Calculated properties

formula & case & method & computed band gap E$_g$ [eV] & measured \\
\hline
zinc-blende cadmium sulfide(110) slab & d$_{slab}$ = 14.4 Å & HSE06@PBE & 2.33 & bulk CdS (cubic, F-43m): band gap = 2.5 eV (direct) \\